{"compound": "SrZrGeO5", "space_group": "#15", "method": "r2SCAN meta-GGA", "field gradient Vzz (Sr) [×10²¹ V/m²]": 11.6, "field gradient's asymmetry (Sr)": 0.61, "quadrupole coupling size (Sr) [MHz]": 85.5, "highest NQR line (Sr) [MHz]": 13.8, "field gradient Vzz (Zr) [×10²¹ V/m²]": -16.4, "field gradient's asymmetry (Zr)": 0.26}